According to DFT (r2SCAN), Zr6AlSn (P-6m2) has a mean atoms-in-molecules (AIM) basin volume for Zr of 20.1 Å3, a mean atoms-in-molecules (AIM) basin volume for Al of 23.9 Å3 and a mean atoms-in-molecules (AIM) basin volume for Sn of 29.3 Å3.
At the DFT (r2SCAN) level, F8InNa2Zn (P2/m, no. 10) shows a mean atoms-in-molecules (AIM) basin volume for Na of 7.8 Å3, a mean atoms-in-molecules (AIM) basin volume for Zn of 7.6 Å3, a mean atoms-in-molecules (AIM) basin volume for In of 11.7 Å3 and a mean atoms-in-molecules (AIM) basin volume for F of 15.7 Å3.
According to DFT (r2SCAN), CuAuGa (I4mm) has a mean atoms-in-molecules (AIM) basin volume for Cu of 12.1 Å3, a mean atoms-in-molecules (AIM) basin volume for Au of 19.8 Å3 and a mean atoms-in-molecules (AIM) basin volume for Ga of 13.0 Å3.
At the DFT (r2SCAN) level, Gd4Ga2O9 (P21/c) shows a mean atoms-in-molecules (AIM) basin volume for Gd of 14.8 Å3, a mean atoms-in-molecules (AIM) basin volume for Ga of 9.6 Å3 and a mean atoms-in-molecules (AIM) basin volume for O of 15.4 Å3.
At the DFT (r2SCAN) level, Fe11VY (Imm2, no. 44) shows a mean atoms-in-molecules (AIM) basin volume for Y of 14.3 Å3, a mean atoms-in-molecules (AIM) basin volume for V of 11.3 Å3 and a mean atoms-in-molecules (AIM) basin volume for Fe of 13.4 Å3.
At the r2SCAN+U level, Ca2CoO6Sb (P21/c, no. 14) shows a mean atoms-in-molecules (AIM) basin volume for Ca of 11.3 Å3, a mean atoms-in-molecules (AIM) basin volume for Co of 7.6 Å3, a mean atoms-in-molecules (AIM) basin volume for Sb of 8.8 Å3 and a mean atoms-in-molecules (AIM) basin volume for O of 12.8 Å3.
At the DFT (r2SCAN) level, Al3C3Sc (P63/mmc, no. 194) shows a mean atoms-in-molecules (AIM) basin volume for Sc of 9.3 Å3, a mean atoms-in-molecules (AIM) basin volume for Al of 4.3 Å3 and a mean atoms-in-molecules (AIM) basin volume for C of 19.6 Å3.
According to DFT (r2SCAN), FeKS3Ti (Cmcm, no. 63) has a mean atoms-in-molecules (AIM) basin volume for K of 20.3 Å3, a mean atoms-in-molecules (AIM) basin volume for Fe of 11.3 Å3, a mean atoms-in-molecules (AIM) basin volume for Ti of 9.7 Å3 and a mean atoms-in-molecules (AIM) basin volume for S of 27.2 Å3.
At the r2SCAN+rVV10 level, C6H15N3OP2 (P-3, no. 147) shows a mean atoms-in-molecules (AIM) basin volume for C of 9.6 Å3, a mean atoms-in-molecules (AIM) basin volume for H of 6.4 Å3, a mean atoms-in-molecules (AIM) basin volume for P of 9.9 Å3, a mean atoms-in-molecules (AIM) basin volume for O of 20.2 Å3 and a mean atoms-in-molecules (AIM) basin volume for N of 11.9 Å3.
According to r2SCAN+rVV10, HgIBr3 (C2/m) has a mean atoms-in-molecules (AIM) basin volume for Hg of 27.4 Å3, a mean atoms-in-molecules (AIM) basin volume for I of 40.3 Å3 and a mean atoms-in-molecules (AIM) basin volume for Br of 37.3 Å3.
According to r2SCAN+rVV10, C12H8Br2N4Ni (Fdd2, no. 43) has a mean atoms-in-molecules (AIM) basin volume for Ni of 10.3 Å3, a mean atoms-in-molecules (AIM) basin volume for C of 10.6 Å3, a mean atoms-in-molecules (AIM) basin volume for N of 17.8 Å3, a mean atoms-in-molecules (AIM) basin volume for H of 5.9 Å3 and a mean atoms-in-molecules (AIM) basin volume for Br of 33.1 Å3.
At the r2SCAN+rVV10 level, MnNa3Pu2Se6 (C2/m, no. 12) shows a mean atoms-in-molecules (AIM) basin volume for Na of 9.5 Å3, a mean atoms-in-molecules (AIM) basin volume for Mn of 13.1 Å3, a mean atoms-in-molecules (AIM) basin volume for Pu of 20.4 Å3 and a mean atoms-in-molecules (AIM) basin volume for Se of 35.6 Å3.
At the r2SCAN+rVV10 level, AuLa2Se (Cmcm, no. 63) shows a mean atoms-in-molecules (AIM) basin volume for La of 23.6 Å3, a mean atoms-in-molecules (AIM) basin volume for Au of 32.3 Å3 and a mean atoms-in-molecules (AIM) basin volume for Se of 32.5 Å3.
At the r2SCAN+rVV10 level, Sr4IrCl3 (P2/c) shows a mean atoms-in-molecules (AIM) basin volume for Sr of 21.7 Å3, a mean atoms-in-molecules (AIM) basin volume for Ir of 50.0 Å3 and a mean atoms-in-molecules (AIM) basin volume for Cl of 34.7 Å3.
At the r2SCAN+U level, CoO8RaS2 (P-1, no. 2) shows a mean atoms-in-molecules (AIM) basin volume for Ra of 28.7 Å3, a mean atoms-in-molecules (AIM) basin volume for Co of 9.2 Å3, a mean atoms-in-molecules (AIM) basin volume for S of 3.5 Å3 and a mean atoms-in-molecules (AIM) basin volume for O of 15.6 Å3.
At the DFT (r2SCAN) level, Co6CuLa12 (Im-3, no. 204) shows a mean atoms-in-molecules (AIM) basin volume for La of 28.4 Å3, a mean atoms-in-molecules (AIM) basin volume for Co of 22.0 Å3 and a mean atoms-in-molecules (AIM) basin volume for Cu of 37.2 Å3.
According to DFT (r2SCAN), As2BiSbZr4 (P-6m2, no. 187) has a mean atoms-in-molecules (AIM) basin volume for Zr of 15.5 Å3, a mean atoms-in-molecules (AIM) basin volume for Bi of 34.2 Å3, a mean atoms-in-molecules (AIM) basin volume for Sb of 32.8 Å3 and a mean atoms-in-molecules (AIM) basin volume for As of 26.6 Å3.
At the r2SCAN+rVV10 level, CsPtRbS2 (Imm2, no. 44) shows a mean atoms-in-molecules (AIM) basin volume for Cs of 32.9 Å3, a mean atoms-in-molecules (AIM) basin volume for Rb of 26.8 Å3, a mean atoms-in-molecules (AIM) basin volume for Pt of 23.5 Å3 and a mean atoms-in-molecules (AIM) basin volume for S of 26.4 Å3.
At the DFT (r2SCAN) level, Ag3Ba6Ge5 (Cm, no. 8) shows a mean atoms-in-molecules (AIM) basin volume for Ba of 30.0 Å3, a mean atoms-in-molecules (AIM) basin volume for Ag of 27.4 Å3 and a mean atoms-in-molecules (AIM) basin volume for Ge of 33.7 Å3.
According to DFT (r2SCAN), AgNa4O6Te (C2/c, no. 15) has a mean atoms-in-molecules (AIM) basin volume for Na of 8.0 Å3, a mean atoms-in-molecules (AIM) basin volume for Ag of 17.4 Å3, a mean atoms-in-molecules (AIM) basin volume for Te of 8.8 Å3 and a mean atoms-in-molecules (AIM) basin volume for O of 15.0 Å3.
According to DFT (r2SCAN), Pd2PtZn4 (Cmmm, no. 65) has a mean atoms-in-molecules (AIM) basin volume for Pd of 17.4 Å3, a mean atoms-in-molecules (AIM) basin volume for Pt of 20.7 Å3 and a mean atoms-in-molecules (AIM) basin volume for Zn of 12.9 Å3.
According to DFT (r2SCAN), AgCo4Sc5 (P4/mmm, no. 123) has a mean atoms-in-molecules (AIM) basin volume for Sc of 11.1 Å3, a mean atoms-in-molecules (AIM) basin volume for Co of 20.8 Å3 and a mean atoms-in-molecules (AIM) basin volume for Ag of 25.6 Å3.
According to DFT (r2SCAN), YZrNbN3 (P21/m) has a mean atoms-in-molecules (AIM) basin volume for Y of 12.4 Å3, a mean atoms-in-molecules (AIM) basin volume for Zr of 11.6 Å3, a mean atoms-in-molecules (AIM) basin volume for Nb of 12.9 Å3 and a mean atoms-in-molecules (AIM) basin volume for N of 12.5 Å3.
According to DFT (r2SCAN), MnFe6Co2 (C2/m) has a mean atoms-in-molecules (AIM) basin volume for Mn of 11.3 Å3, a mean atoms-in-molecules (AIM) basin volume for Fe of 11.7 Å3 and a mean atoms-in-molecules (AIM) basin volume for Co of 12.2 Å3.
According to r2SCAN+rVV10, Sb2SrZr (R-3m, no. 166) has a mean atoms-in-molecules (AIM) basin volume for Sr of 20.1 Å3, a mean atoms-in-molecules (AIM) basin volume for Zr of 16.6 Å3 and a mean atoms-in-molecules (AIM) basin volume for Sb of 41.6 Å3.
According to r2SCAN+rVV10, Cs3H4K (Cmmm, no. 65) has a mean atoms-in-molecules (AIM) basin volume for Cs of 41.4 Å3, a mean atoms-in-molecules (AIM) basin volume for K of 25.7 Å3 and a mean atoms-in-molecules (AIM) basin volume for H of 20.3 Å3.
According to DFT (r2SCAN), FeMo (R-3m, no. 166) has a mean atoms-in-molecules (AIM) basin volume for Mo of 15.3 Å3 and a mean atoms-in-molecules (AIM) basin volume for Fe of 11.7 Å3.
At the DFT (r2SCAN) level, CoGe2La5 (Pbam, no. 55) shows a mean atoms-in-molecules (AIM) basin volume for La of 26.2 Å3, a mean atoms-in-molecules (AIM) basin volume for Co of 26.8 Å3 and a mean atoms-in-molecules (AIM) basin volume for Ge of 35.2 Å3.
According to DFT (r2SCAN), CoLa8Pt2Ru (P2/m, no. 10) has a mean atoms-in-molecules (AIM) basin volume for La of 30.7 Å3, a mean atoms-in-molecules (AIM) basin volume for Co of 29.9 Å3, a mean atoms-in-molecules (AIM) basin volume for Ru of 36.7 Å3 and a mean atoms-in-molecules (AIM) basin volume for Pt of 39.6 Å3.
According to DFT (r2SCAN), AgCs3O8P2 (C2/m, no. 12) has a mean atoms-in-molecules (AIM) basin volume for Cs of 36.7 Å3, a mean atoms-in-molecules (AIM) basin volume for Ag of 18.4 Å3, a mean atoms-in-molecules (AIM) basin volume for P of 2.9 Å3 and a mean atoms-in-molecules (AIM) basin volume for O of 17.1 Å3.
At the DFT (r2SCAN) level, KNpO6Pb2 (C2/m, no. 12) shows a mean atoms-in-molecules (AIM) basin volume for K of 20.3 Å3, a mean atoms-in-molecules (AIM) basin volume for Pb of 26.2 Å3, a mean atoms-in-molecules (AIM) basin volume for Np of 13.3 Å3 and a mean atoms-in-molecules (AIM) basin volume for O of 15.9 Å3.
According to DFT (r2SCAN), AlSr3Zn3 (C2/m, no. 12) has a mean atoms-in-molecules (AIM) basin volume for Sr of 23.2 Å3, a mean atoms-in-molecules (AIM) basin volume for Zn of 34.4 Å3 and a mean atoms-in-molecules (AIM) basin volume for Al of 25.2 Å3.